Computed values

amorphous Al2O3 with 7.2 OH per nm², reaction [C2H3O2]* + WF6 → F* + [C2H3O2]WF5* at a full inhibitor layer of acetic acid (bound by AcOH + OH* → C2H3O2* + H2O; 5.4 per nm²), less one molecule per cell,, 1.11 nm² cell | r2SCAN+rVV10 (remark: one patch of a glass that a learned potential made; the reference layer relaxed to a lower form; the slab has a lower form) | Bader charge of the reacting Al atom at the transition state 2.60 e | Bader charge of the reacting O atom at the transition state -1.15 e | Bader charge of the reacting W atom at the transition state 3.46 e | Bader charge of the reacting F atom at the transition state -0.86 e